Calculated properties

Within GGA-PBEsol, YMn₂Al₃ [P6/mmm, hexagonal] is found to have an energy of formation of -0.26 eV per atom. Within GGA-PBE, MoFe₆Co [P-6m2, hexagonal] (remark: doubtful: it includes the strain energy of another functional's geometry) is found to have an energy of formation of 0.16 eV per atom. A 2D sheet of WSSe was studied in PET-OMAD-S (machine-learned potential), where its energy of formation equals -0.74 eV per atom. Within PET-MAD-S 1.6 (machine-learned potential), ordered Y₃Sc₀.₅Al₀.₅N₄ [P2/m, monoclinic] is found to have an energy of formation of -1.85 eV per atom. Within GGA-PBE, NdFeSn [Amm2, orthorhombic] is found to have an energy of formation of -0.23 eV per atom. Zr3Ge3N8 [R3] was studied in WC (remark: doubtful: it includes the strain energy of another functional's geometry), where its energy of formation equals -0.67 eV per atom. Within SevenNet-0 (machine-learned potential), ordered Ta₀.₅Nb₀.₅WS₄ [Pmm2, orthorhombic] (remark: doubtful: it includes the strain energy of another functional's geometry) is found to have an energy of formation of -0.91 eV per atom. Co₂CuAl [P-6m2, hexagonal] was studied in WC, where its energy of formation equals 0.02 eV per atom. Within GGA-PBEsol, Tl₂SiSe₃ [P-1, triclinic] is found to have an energy of formation of -0.41 eV per atom. Within PBE+D3(BJ), Ca₂NH [P-3m1, trigonal] is found to have an energy of formation of -0.84 eV per atom. LaTaO4 [P21] was studied in LDA (remark: doubtful: it includes the strain energy of another functional's geometry), where its energy of formation equals -3.55 eV per atom. Within PET-OMat-S (machine-learned potential), ordered Hf₀.₇₅Ti₀.₂₅N [Pm-3m, cubic] is found to have an energy of formation of -1.79 eV per atom.